Computed values

formula & space group & case & functional & out-of-plane strain ε_⊥ for the (0001) orientation [%] \\
\hline
8H-zinc(II) sulfide & - & -2% biaxial strain in the (0001) plane & PBE & 1.228 \\
trigonal Ga4TeSe2S & P3m1 & -1.5% biaxial strain in the (0001) plane & PBE+D3(BJ) & 1.010 \\
trigonal Hg2SSe & P3m1 & -0.75% biaxial strain in the (0001) plane & PBE & 0.622 \\
hexagonal Mo3SnS8 & P-6m2 & +0.5% biaxial strain in the (0001) plane & r2SCAN+D3(BJ) & -0.176 \\